Computed values

We ran PBEsol on HSE06 geometries on Hf on Al's site next to a vacancy of Al in α-Al2O3 (R-3c) (charge -1, spin 1/2, about C1 symmetry, nucleus: O with 3 Al at 1.87 to 1.99 Å, with the most spin) and found that its isotropic ¹⁷O hyperfine coupling a is -25.0 MHz, its axial ¹⁷O hyperfine coupling b (A∥ = a + 2b) is -85.0 MHz, its quadrupole coupling eQVzz/h of ¹⁷O is -7.66 MHz and its net spin on the atom (in its Voronoi cell) is 0.555 electrons.

When a pair made of Si at the Hf position and Zr at the Hf position (Si_Hf–Zr_Hf) in monoclinic hafnium dioxide (charge -1, spin 1/2, about C1 symmetry, nucleus: O with 1 Si at 1.70 Å, 1 Hf at 2.12 Å and 1 Zr at 2.14 Å, 1.7 Å from the atom with the most spin) is calculated with HSE06, the isotropic ¹⁷O hyperfine coupling a is -31.7 MHz, the axial ¹⁷O hyperfine coupling b (A∥ = a + 2b) is -7.72 MHz, the quadrupole coupling eQVzz/h of ¹⁷O is 2.52 MHz, the field-gradient asymmetry η is 0.84, the net spin on the atom (in its Voronoi cell) is 0.045 electrons and the net s spin on the atom (in its PAW sphere) is 0.004 electrons.